First-principles data

Li2AgPb (space group F-43m) by DFT (PBEsol) => electronic density of states near the Fermi level (within about 0.2 eV) 0.262 states/eV per atom, mean Fermi velocity ⟨vF⟩ 10.31 10⁵ m/s, Voigt–Reuss–Hill shear modulus 19.40 GPa, E_VRH 51.16 GPa, C11 55.40 GPa, C12 42.85 GPa
AlAs (space group R-3m), in the unit cell of AlSb by DFT (PBE) => electronic density of states near the Fermi level (within about 0.2 eV) 0.586 states/eV per atom, mean Fermi velocity ⟨vF⟩ 10.15 10⁵ m/s
Ca2CdZnS4 (space group P4/mmm) by DFT (PBE) (remark: doubtful) => electronic density of states near the Fermi level (within about 0.2 eV) 0.054 states/eV per atom
RuNiCu (space group Fmm2), 15 GPa by r2SCAN meta-GGA => electronic density of states near the Fermi level (within about 0.2 eV) 1.212 states/eV per atom, mean Fermi velocity ⟨vF⟩ 3.026 10⁵ m/s
VWMoSi6 (space group Fmm2), +4.5% shear deformation between [100] and [010] by DFT (PBE) => electronic density of states near the Fermi level (within about 0.2 eV) 0.340 states/eV per atom, total energy per atom referenced to zero strain 16.95 meV atom⁻¹, tangential stress 8.992 GPa
HfZrNbN3 (space group P3m1), +1.5% (0001) biaxial strain by DFT (PBE) => electronic density of states near the Fermi level (within about 0.2 eV) 0.363 states/eV per atom, total energy per atom referenced to zero strain 6.918 meV atom⁻¹, average in-plane stress (σxx + σyy)/2 (tensile > 0) 6.247 GPa
simple cubic Sn by r2SCAN meta-GGA => electronic density of states near the Fermi level (within about 0.2 eV) 0.549 states/eV per atom, mean Fermi velocity ⟨vF⟩ 13.57 10⁵ m/s, Voigt–Reuss–Hill shear modulus 16.79 GPa, E_VRH 45.62 GPa, C11 124.0 GPa, C12 18.41 GPa [measured: Sn (β (tetragonal), I41/amd): shear modulus 20.6 GPa; Sn (β, I41/amd): Young's modulus 50 GPa]
CuPtInPb (space group F-43m) by DFT (PBEsol) => electronic density of states near the Fermi level (within about 0.2 eV) 0.538 states/eV per atom, mean Fermi velocity ⟨vF⟩ 7.610 10⁵ m/s